Q: What does DFT-PBEsol give for Pd2Ag7Cu3Sn4 [Pm, No. 6] (-2.4% uniaxial deformation along [001]) (remark: doubtful)?
A: The E_strain is 2.776 meV atom⁻¹.

Q: What does DFT-r2SCAN give for GeSi7 [Pm, No. 6] (remark: without LO-TO splitting)?
A: The highest-frequency Γ mode without LO–TO splitting is 507 1/cm.

Q: What does DFT-PBEsol give for LiTi2Te4 [Fd-3m] (remark: doubtful)?
A: The average DOS within approximately ±0.4 eV of the Fermi level is 0.606 states/eV per atom and the spin polarization P close to the Fermi level is 47.11 %.

Task: estimate the DFT-r2SCAN result for Ti5S8 [C2/m, No. 12] ((001) in-plane biaxial strain of +2.4%, no out-of-plane cell relaxation).
Answer: average DOS within approximately ±0.4 eV of the Fermi level 0.586 states/eV per atom, E_strain 10.09 meV atom⁻¹ and mean in-plane stress σ∥ (positive = tensile) 3.814 GPa

Q: What does DFT (LDA) give for Pt4Au3 [R3m] (+3% uniaxial strain along [0001], other dimensions held)?
A: The average nearest-neighbor distance is 2.787 Å, the shortest Pt–neighbor distance in the first coordination shell is 2.787 Å and the distance from platinum to the furthest atom in its first coordination sphere is 2.899 Å.

Q: What does DFT-PBE give for MgZnO2 [P3m1] (+2% biaxial strain in the (0001) plane)?
A: The average volume per atom is 12.5 Å^3/atom.

Task: estimate the DFT (LDA) result for Cs3NbO8 [I-42m].
Answer: conduction-band effective mass 1.62 m_0

Q: What does SevenNet-0 (machine-learned potential) give for Sn2SSe [Pmm2, No. 25] (-1.5% uniaxial deformation along [001])?
A: The E_strain is 0.328 meV atom⁻¹ and the uniaxial stress (tension positive) is -0.271 GPa.

Q: What does MACE-MPA-0 (machine-learned potential) give for ScPb2TaO6 [Pmm2, No. 25] (+2% uniaxial deformation along [001])?
A: The average volume per atom is 14.4 Å^3/atom.

Q: What does DFT (LDA) give for SbFeO3 [R3c] (no spin)?
A: The average volume per atom is 10.3 Å^3/atom.

Q: What does revPBE give for dhcp Al (+1% (0001) biaxial strain)?
A: The lowest zone-centre optic mode frequency (negative when imaginary) is 78.43 1/cm.

Task: estimate the PET-OMat-S (machine-learned potential) result for Mn2PCl [R3m] (remark: doubtful: it relaxed to a cell whose proportions differ from the given one's by over 8%).
Answer: average volume per atom 16.9 Å^3/atom